First-principles data

## Ca2AgAu2 in Immm, (011) surface
r²SCAN results
adsorption energy of intact H₂ (r²SCAN): -0.07 eV

## Ti₆Ga₂O in Fm3̄m, cubic, (111) face
r²SCAN results
adsorption energy of intact H₂ (r²SCAN): -0.53 eV

## YAgTe2 in P-421m, (001) surface
r²SCAN results
adsorption energy of intact H₂ (r²SCAN): -0.13 eV

## TiIrO4 in Cmmm, (010) surface
r²SCAN results
adsorption energy of intact H₂ (r²SCAN): -0.17 eV

## In₅P₃Te₃ in Pmm2, orthorhombic, (010) face
r²SCAN results
adsorption energy of intact H₂ (r²SCAN): -0.07 eV

## perovskite CaTcO₃, (121) face
r²SCAN results
adsorption energy of intact H₂ (r²SCAN): -0.29 eV

## B1 scandium monoselenide, (100) face
r²SCAN results
adsorption energy of intact H₂ (r²SCAN): -0.13 eV

## Cu4InP10 in R3m, (10-11) surface
r²SCAN results
adsorption energy of intact H₂ (r²SCAN): -0.17 eV

## Cu₂Ge₃O₈ in C2/m, monoclinic, (100) face
r²SCAN results
adsorption energy of intact H₂ (r²SCAN): -0.10 eV

## Nd₃Mg₄Ga₄ in Immm, orthorhombic, (100) face
r²SCAN results
adsorption energy of intact H₂ (r²SCAN): -0.17 eV

## Ca₂AuGa₅ in Cmcm, orthorhombic, (010) face
r²SCAN results
adsorption energy of intact H₂ (r²SCAN): -0.12 eV

## magnesium pyrovanadate in C2/m, monoclinic, (110) face
r²SCAN results
adsorption energy of intact H₂ (r²SCAN): -0.12 eV